{"compound": "Sc6AsP2Sb3", "space_group": "C2/m", "system": "-1.5% biaxial strain in the (010) plane", "method": "DFT-r2SCAN", "longest distance from P to its first shell of neighbours [Å]": 2.696, "strain normal to the (010) plane [%]": 1.159}
{"compound": "Sr3Hg2P4", "space_group": "C2/m", "system": "+2% biaxial strain in the (010) plane", "method": "DFT-r2SCAN", "longest distance from P to its first shell of neighbours [Å]": 3.218, "strain normal to the (010) plane [%]": -1.177}
{"compound": "C2H3P", "space_group": "Cmc21", "system": "at 1.5 GPa", "method": "HSE06+D3", "longest distance from P to its first shell of neighbours [Å]": 1.537, "change in volume [%]": -16.68}
{"compound": "CsScH2P2O8", "space_group": "P21/c", "system": "+1.5% uniaxial strain along [100]", "method": "DFT-r2SCAN", "longest distance from P to its first shell of neighbours [Å]": 1.607, "mean transverse strain [%]": -0.425}
{"compound": "Ga3BN3P", "space_group": "Cm", "system": "at 9 GPa", "method": "DFT-r2SCAN", "longest distance from P to its first shell of neighbours [Å]": 1.912, "change in volume [%]": -5.078}